Calculated properties

In2Y4O (P2_1/m, no. 11) by HSE06 hybrid DFT => computed band gap 0.00 eV
GaCdCuS3 (P-4, no. 81) by HSE06 hybrid DFT => computed band gap 1.82 eV
PtNi6Hf2 (C2/m, no. 12) by r2SCAN meta-GGA => computed band gap 0.00 eV
Pb2SiSe4 (P2_1/c, no. 14) by HSE06 hybrid DFT => computed band gap 2.44 eV
Ni2SbTe (P-6m2) by DFT-LDA => computed band gap 0.00 eV
half-Heusler SnPdZr by HSE06 hybrid DFT => computed band gap 0.66 eV
Bi2GeTe4 (R-3m, no. 166) by evGW0 => computed band gap 0.98 eV [experiment: band gap 0.18 eV]
AlGeTe3 (P-31m, no. 162) by evGW0 => computed band gap 1.59 eV
Al6In17ScO36 (P1, no. 1) by r2SCAN meta-GGA => computed band gap 2.51 eV
cubic spinel cadmium indate by HSE06 hybrid DFT => computed band gap 2.54 eV
SnGa8GeSb4Te2 (P-42m, no. 111) by r2SCAN+rVV10 => computed band gap 0.43 eV
AlAg2BO4 (I-4, no. 82) by evGW0 => computed band gap 3.16 eV
Ru2Sc3Li (P-3m1, no. 164) by r2SCAN meta-GGA => computed band gap 0.00 eV
Al6Zr5 (Cmmm, no. 65) by r2SCAN meta-GGA => computed band gap 0.00 eV
Ti7Al16AgO40 (Fmm2, no. 42) by HSE06 hybrid DFT => computed band gap 1.65 eV
Nb15Ba24TeO64 (R3m, no. 160) by r2SCAN meta-GGA => computed band gap 1.28 eV
Sc2La2O (P-3m1, no. 164) by r2SCAN meta-GGA => computed band gap 0.00 eV
cubic spinel zinc indate by DD-r2SCANH with spin-orbit coupling => computed band gap 3.95 eV
Al6C3N2 (R-3m, no. 166) by r2SCANh => computed band gap 0.49 eV
ScMoGe (I4/mmm) by r2SCAN meta-GGA => computed band gap 0.00 eV
CuGeAsS (R3m) by HSE06 hybrid DFT => computed band gap 0.34 eV
HgMgTe2 (R3m, no. 160) by HSE06+D3 => computed band gap 1.15 eV
Hf6OsMo11O48 (Cm) by HSE06 hybrid DFT => computed band gap 2.36 eV
CoLaB (P4/nmm, no. 129) by r2SCAN+rVV10 => computed band gap 0.00 eV